Calculated properties

## titanium cadmium zinc boride (Ti₄Cd₃ZnB₇) (Cmcm, orthorhombic)
DFT (r2SCAN) results
enthalpy of formation: -0.77 eV/atom

## Be2BPN4 (Pmn21)
r2SCAN+rVV10 results
net spin moment: 0.00 μB/atom

## TaW$_{4}$C$_{5}$ (P6$_{3}$/mmc, No. 194)
DFT (r2SCAN) results
atomic volume: 10.6 Å³ per atom

## Mg$_{4}$HfTe$_{6}$ (P-31m, No. 162)
r2SCAN+rVV10 results
atomic volume: 27.4 Å³ per atom

## NbPt$_{3}$ (Pmmn, No. 59)
DFT (r2SCAN) results
computed E$_{g}$: 0.00 eV

## Ta$_{4}$CN$_{3}$ (0 0 1) (C2, No. 5)
DFT (r2SCAN) results
surface energy: 3.02 J/m2

## PdSc$_{4}$Ge$_{3}$O$_{14}$ (R-3m, No. 166), neutral vacancy on the oxygen sublattice (V$_{O}$), O-rich
DFT (r2SCAN) results
defect formation energy: 2.46 eV

## MnScReO7 (P-3)
r2SCAN+U+rVV10 results
bulk modulus: 66 GPa

## Pa$_{4}$N$_{6}$Te (I4/mmm, No. 139)
DFT (r2SCAN) results
enthalpy of formation: -1.95 eV/atom

## MnGeO4 (Cmmm)
r2SCAN+rVV10 results
largest site-resolved magnetic moment: 2.45 Bohr magnetons
magnetization: 0.00 T
lowest energy among non-FM spin configurations, referenced to FM: -11 meV per magnetic atom

## HfSnN2 (R3m)
DFT (r2SCAN) results
elastic shear modulus: 28 GPa
Young's modulus: 72 GPa

## NiPtBe$_{2}$ (1 1 0) (Fm-3m, No. 225), no spin
DFT (r2SCAN) results
vacuum work function: 5.26 eV